Computed values

formula, system, functional, remark, result
second transition state in the aqueous oxidation of the Si-C bond of Si(OSiH3)3-CH3 (a cluster model of a low-k organosilicate) by peracetic acid, "3 further explicit waters, etchant at 1 mol/L, multistep oxidation; at this point: C-O forms, Si-C breaks, O-O breaks and H transfer", ωB97M-V/SMD//B3LYP-D4, "probably too high, as this functional overestimates saddles with a long O-O bond", Wiberg bond index of the Si–C bond to the leaving group 0.51; intrinsic atomic orbital partial charge on the central silicon atom 1.79 e; IAO atomic charge on the departing C atom -0.78 e
amorphous InGaZnO4, "O atom (bonded to 2 Ga and 1 Zn; 2.53 Å from the defect) at an O vacancy (charge +2; the missing O was bonded to 2 Ga and 1 Zn; nearest metals Zn at 1.8 Å, Ga at 2.2 Å, Ga at 2.3 Å, Zn at 2.9 Å and Zn at 3.4 Å)", LAK on r2SCAN geometries, such values missed their lab check; a learned potential made the glass, nuclear quadrupole coupling constant C_Q of ¹⁷O 4.24 MHz